Calculated properties

gaseous HfMe, name: methylhafnium
functional: CCSD(T)//ωB97X-D3(BJ)
remark: not checked against measurements; more diffuse functions might bind the anion more; the ion is at best metastable
adiabatic electron affinity: 0.12 eV
anion vertical detachment energy: 0.14 eV

isolated neutral Ne–I atom pair, lowest electronic state found, classical scattering by the repulsive part of the potential, by centre-of-mass energy
functional: scalar-relativistic Hartree-Fock
remark: not checked against measurements
momentum-transfer cross section (at 100 eV): 3.52 Å²
momentum-transfer cross section (at 300 eV): 2.15 Å²
momentum-transfer cross section (at 1000 eV): 1.05 Å²
momentum-transfer cross section (at 3000 eV): 0.490 Å²